ordered Zn₀.₅Hg₀.₅S₀.₅Te₀.₅ (P3m1)
functional: PET-OMat-S (machine-learned potential)
elastic constant C44: 13.59 GPa
maximum zone-centre phonon frequency ω_max of the modelled cell: 270.8 cm-1

ordered TiTa₀.₅Nb₀.₅Ru₂ (P4/mmm)
functional: PBEsol
computed E_gap: 0.00 eV